Calculated properties

Formula & System & Method & Remark & Result \\
\hline
hafnium dioxide (HfO$_2$) & recoil event initiated on the oxygen sublattice, m-phase (baddeleyite, a < b < c, β = 99°), PKA coordinated by 3 Hf, 192 atoms, T = 0 K, recoil along [-0.48 0.21 1] at 46° to a bonded-neighbour direction, passing 1.1 Å from the O atom 2.5 Å downrange, one trajectory, E$_{PKA}$ = 88.7 eV & r2SCAN molecular dynamics & the pseudopotentials are a few % off in the closest collision & time to peak potential energy 10.3 fs; recoil atom displacement at peak potential energy 2.95 Å; Hf–Hf distance of closest approach in the simulation cell 2.60 Å; d$_{min}$(Hf–O) reached in the cell 1.09 Å; O–O distance of closest approach in the simulation cell 0.98 Å \\
antimony tritelluride (Sb$_2$Te$_3$) & recoil event initiated on the tellurium sublattice, tetradymite-type (R-3m), 3-fold Sb coordination of the PKA, 140 atoms, 0 K, r2SCAN+rVV10 lattice constants, PKA direction [0.93 -1 0.07 -0.01] in four-index hexagonal notation, 36° from the nearest PKA→neighbour bond vector, passing 1.8 Å from the Sb atom 2.4 Å along its path, one run with E$_{PKA}$ = 8.29 eV & r2SCAN molecular dynamics & - & time to peak potential energy 177.8 fs; recoil atom displacement at peak potential energy 3.22 Å; Sb–Sb distance of closest approach in the simulation cell 3.36 Å; d$_{min}$(Sb–Te) reached in the cell 2.33 Å; Te–Te distance of closest approach in the simulation cell 2.62 Å \\